Simulation summary

| crystal | space group | system | functional | remark | result |
|---|---|---|---|---|---|
| AcZnAsO(100) surface | P4/nmm, tetragonal | 8.3 Å film | TASK | - | ionization energy 3.49 eV |
| Na₂SrO₂ | P3̄m1, trigonal | lanthanum replacing strontium (La_Sr), 1 in 6 | r²SCAN | - | substitution energy 0.31 eV |
| BaCa₃Pd | Pm3̄m, cubic | cadmium replacing palladium (Cd_Pd), 1 in 8 | AM05 | doubtful: it includes the strain energy of another functional's geometry | substitution energy 1.08 eV |
| Ag7Al | P-1 | neutral N interstitial, 24-atom cell | r²SCAN | - | density of states within about 0.4 eV of the Fermi level 0.255 states/eV per atom |
| Al₃AsSb₂(100) surface | I4̄m2, tetragonal | 8.5 Å film | TASK | - | calculated band gap 1.48 eV |
| Ni3AuIn8 | Ibam | - | SG4 | - | density of states within about 0.4 eV of the Fermi level 0.472 states/eV per atom |
| HfNb₂Ti₃C₆ | C2/m, monoclinic | silicon replacing carbon (Si_C) (site 2 of 2), 1 in 18 | OFR2 | - | density of states within about 0.4 eV of the Fermi level 0.291 states/eV per atom |
| Pb₂SnSTeSe | Cmcm, orthorhombic | - | MACE-MPA-0 (machine-learned potential) | - | formation energy -0.42 eV/atom |
| GaSnBi | I4mm | - | HSE | doubtful: it includes the strain energy of another functional's geometry | formation energy 0.15 eV/atom |
| La₂Pd₅Zn₂ | P4/mmm, tetragonal | neutral zinc vacancy (V_Zn), 36-atom cell | GGA-PBEsol | - | density of states within about 0.4 eV of the Fermi level 0.428 states/eV per atom |
| Ru₂Co₃Ni₂ | Cm, monoclinic | - | GGA-PBEsol | - | lattice constant a 7.935 Å; lattice constant b 3.551 Å; lattice constant c 5.615 Å |
| WPO₅ | C2/c, monoclinic | sulfur replacing phosphorus (S_P), 1 in 4 | r²SCAN | - | substitution energy 5.28 eV |
| SrHfPt(100) surface | P4/nmm, tetragonal | 7.0 Å film | r²SCAN | - | mean distance to the nearest neighbour 2.828 Å; distance between the film's outermost nuclei 5.058 Å; shortest distance between two atoms 2.542 Å |
| γ-Nb4N3 | I4/mmm | - | r²SCAN | - | density of states within about 0.4 eV of the Fermi level 0.379 states/eV per atom |
| Ti₂RuB₂(100) surface | P4/mbm, tetragonal | 5.8 Å film | r²SCAN | - | surface energy 3.67 J/m2 |
| Cu4Zn4Al | I4/mmm | (110) surface, 11.0 Å film | r2SCAN+D4 | doubtful | work function 4.44 eV |
| Ba₅Rh₂Au | Fmmm, orthorhombic | neutral native rhodium interstitial (Rhᵢ), 32-atom cell | r2SCAN+SOC | - | density of states within about 0.4 eV of the Fermi level 0.627 states/eV per atom |
| FeCoZn | I4mm | - | HISS | doubtful: the cells may be in different spin or electronic states, so their differences needn't come from the stated change | largest spin moment on one atom 3.217 μB |
| CaMn₂NAs | Cmcm, orthorhombic | neutral arsenic vacancy (V_As), 30-atom cell | r2SCAN+rVV10 | - | net spin moment of the cell 1 μB; largest spin moment on one atom 3.464 μB |
| SnSi8C | Cm | (010) surface, 5.6 Å film | HSE | doubtful: the run may have ended in a false, metastable or unconverged electronic or spin state | work function 4.80 eV |
| MgCd2SSe2 | Imm2 | Bi substituting for Se, 1 in 10 | LDA | doubtful: it includes the strain energy of another functional's geometry | substitution energy 2.84 eV |
| Hf₄AlP | I422, tetragonal | titanium replacing hafnium (Ti_Hf), 1 in 16 | optPBE-vdW | doubtful: it includes the strain energy of another functional's geometry | substitution energy 0.22 eV |
| ordered Hf₀.₃₇₅Zr₀.₆₂₅N | P1̄, triclinic | carbon replacing nitrogen (C_N) (site 2 of 4), 1 in 16 | N12 | doubtful: it includes the strain energy of another functional's geometry | substitution energy 1.25 eV |
| Nb2Ir2GaBi | I-42d | - | HSE | - | volume 19.3 Å³/atom |